Calculated properties

Measurements on unstrained HfO2 (tetragonal, P42/nmc) find a density of 10 g/cm³. Within PBE, ferroelectric orthorhombic hafnia ([100] axis strained uniaxially by +1%) is found to have an a of 5.320 Å, a cell parameter along the b axis of 5.034 Å, a unit-cell edge length c of 5.072 Å, a density of 10.29 g/cc, an average distance from each atom to its closest neighbor of 2.065 Å and a shortest Hf–X distance (X in the first shell) of 2.038 Å.

Nb2CSi in Pmmn was studied in PET-OMAD-S (machine-learned potential), where its V/N equals 13.9 Å³ per atom.

zincblende aluminium phosphide in F-43m ([110] axis strained uniaxially by -3%) was studied in PBEsol, where its strain energy per atom equals 7.435 meV per atom and its σ (uniaxial, tension positive) equals -3.915 GPa.

Sn2CGe in Pmn2_1 was studied in PBEsol, where its electronic density of states near the Fermi level (within about 0.2 eV) equals 0.093 states/eV per atom.

InGaAlN3 in Cm (ordered, space group Cm, 71% unlike pairs) was studied in PBEsol+D3(BJ), where its theoretical band gap Eg equals 1.28 eV.

In3AlSb4 in Pmmm was studied in PBEsol, where its a equals 3.929 Å, its cell parameter along the b axis equals 4.659 Å, its unit-cell edge length c equals 11.34 Å, its density equals 6.868 g/cc and its average distance from each atom to its closest neighbor equals 3.043 Å.

Within PBEsol, InAlAs2 in P3m1 ([0001] axis strained uniaxially by +3.6%) (remark: doubtful: the gap is so narrow that the bands may be crossed or inverted) is found to have a theoretical min. direct gap of 0.088 eV.

When MnTe (NiAs type, P63/mmc) is measured, the ordered moment is 5 μB (for Mn). manganese(II) telluride (MnTe) in P6_3/mmc was studied in revTPSS, where its electronic DOS g(EF) equals 1.152 states/eV per atom, its mean Fermi speed equals 2.591 10⁵ m/s, its spin polarization near EF equals -38.30 % and its maximum local spin moment equals 2.214 Bohr magnetons.

Within r²SCAN, BST50 (BaSrTi2O6) in Amm2 (with the lattice vectors of BaCaTi2O6) (remark: doubtful) is found to have a hole effective mass (harmonic mean over directions) of 1.204 m0.

FePtPdNi in Pmmm was studied in LAK, where its electronic density of states near the Fermi level (within about 0.2 eV) equals 0.532 states/eV per atom, its mean Fermi speed equals 4.111 10⁵ m/s, its spin polarization near EF equals -59.94 % and its maximum local spin moment equals 3.471 Bohr magnetons.

Mn5Pt3Ni2 in P4/mmm was studied in PET-OMat-S (machine-learned potential), where its V/N equals 13.9 Å³ per atom.

Within SevenNet-0 (machine-learned potential), MgZn3S4 in P3m1 is found to have a ΔEf of -0.95 eV atom⁻¹.